Simulation summary

Task: estimate the PET-OMAD-S+D3(BJ) (machine-learned potential) result for Cs2BaTe2 (Ibam, orthorhombic).
Answer: shear modulus (Hill average) 2.46 GPa, Young's modulus (Hill average) 6.93 GPa, Poisson's ratio (Hill average) 0.406, longitudinal speed of sound in a polycrystal 1.911 km/s, transverse speed of sound in a polycrystal 0.759 km/s and elastic Debye temperature 68.97 K

Q: What does HSE06 give for Rh2RuAl4 (R3m) (remark: doubtful: the average over energy may be far from the value at the Fermi level itself, and can even change the other way)?
A: The density of states within about 0.2 eV of the Fermi level is 0.481 states/eV per atom.

Q: What does r2SCANh give for PbMg7S6Se2 (P3m1, trigonal)?
A: The computed band gap is 2.29 eV.

Task: estimate the EAM (force field) result for Pd5Ag (C2/m) (+1% biaxial strain in the (001) plane).
Answer: volume 15.2 Å³ per atom

Task: estimate the HSE06+D3 result for C2H12Ga2N2 (P2_1/c, monoclinic) (under an applied pressure of 2 GPa).
Answer: computed band gap 5.93 eV

Q: What does optPBE-vdW give for HgBeP (P6_3/mmc, hexagonal)?
A: The density of states within about 0.2 eV of the Fermi level is 0.356 states/eV per atom.

Q: What does r2SCAN give for Ge4SSe2Te (P2/m, monoclinic) (under an applied pressure of 3 GPa)?
A: The volume is 21.6 Å³ per atom.

Task: estimate the rev-vdW-DF2 result for TiBr2Cl (Amm2) (-0.5% biaxial strain in the (100) plane).
Answer: energy relative to the unstrained cell 0.146 meV/atom and mean in-plane stress, positive in tension -0.137 GPa

Q: What does PBEsol give for Zr3Si5C8 (P3m1)?
A: The volume is 12.4 Å³ per atom.

Task: estimate the HSE06+D3(BJ) result for ZrTiTe6 (P-1).
Answer: formation energy -0.74 eV per atom

Q: What does HSE06 give for Ba2PdNiSb2 (P-6m2)?
A: The volume is 29.3 Å³ per atom.

Q: What does PBEsol give for Ti2WMoCo8 (P3m1) (at 3 GPa)?
A: The change in volume is -1.186 %.